Computed values

monoclinic ZrO2 in P21/c, No. 14, germanium-germanium pair (Ge_{Zr}–Ge_{Zr}), net charge -2 e; DFT-r2SCAN (remark: such values missed their lab check, which had only other elements); Zr 3d binding energy shift relative to defect-free bulk in the initial-state approximation (single atom 2.8 Å from the defect centre) -0.25 eV; Zr 3d binding energy shift relative to defect-free bulk in the initial-state approximation (single atom 3.1 Å from the defect centre) -0.44 eV; Zr 3d binding energy shift relative to defect-free bulk in the initial-state approximation (single atom 4.0 Å from the defect centre) -0.50 eV; Zr 3d binding energy shift relative to defect-free bulk in the initial-state approximation (single atom 4.4 Å from the defect centre) -0.48 eV